## am-InGaZnO₄, O atom (bonded to 2 In and 2 Zn; 3.12 Å from the defect) at an O vacancy holding two H (charge +2; as one H on metal and a hydroxyl; the missing O was bonded to 3 In and 1 Zn; nearest metals In at 2.0 Å, In at 2.3 Å, In at 2.4 Å, Zn at 2.4 Å and Zn at 3.0 Å)
LAK on r²SCAN geometries results
remark: such values missed their lab check; a learned potential made the glass
¹⁷O NMR quadrupolar coupling parameter C_Q: 3.74 MHz